First-principles data

CuFeO(PO4) (Pnma)
functional: r2SCAN+U and HSE06
strongest infrared line wavenumber: 967 cm-1
integrated intensity of the strongest infrared absorption band: 1363 km/mol
IR intensity summed over all modes: 7377 km/mol
highest infrared-active longitudinal optical mode frequency: 1177 cm-1

InGa2MoO6 (C2/c)
functional: r2SCAN+U and HSE06
strongest infrared line wavenumber: 517 cm-1
integrated intensity of the strongest infrared absorption band: 1247 km/mol
IR intensity summed over all modes: 6369 km/mol
highest infrared-active longitudinal optical mode frequency: 757 cm-1

rhombohedral Cd4ZnTe5 (R3m)
functional: r2SCAN+rVV10 and r2SCAN
strongest infrared line wavenumber: 144 cm-1
integrated intensity of the strongest infrared absorption band: 579 km/mol
IR intensity summed over all modes: 1265 km/mol
highest infrared-active longitudinal optical mode frequency: 189 cm-1

AgZn3(CO3)4 (C2)
functional: r2SCAN and HSE06
strongest infrared line wavenumber: 1370 cm-1
integrated intensity of the strongest infrared absorption band: 3719 km/mol
IR intensity summed over all modes: 18502 km/mol
highest infrared-active longitudinal optical mode frequency: 1566 cm-1